DFT results

DFT-PBEsol run on Sc5SiTe4 in I4/m, tetragonal, +4.5% biaxial strain in the (001) plane finished: volume = 25 Å³ per atom